First-principles data

## Mo3Co3Al2 in R32, Zn substituting for Al, 1 in 8
PBEsol results
DOS near EF (about ±0.4 eV): 0.880 states/eV per atom

## tetragonal ZnMoNb2(110) surface in P4/mmm, film thickness 9.2 Å
optB86b-vdW results
DOS near EF (about ±0.2 eV): 0.814 states/eV per atom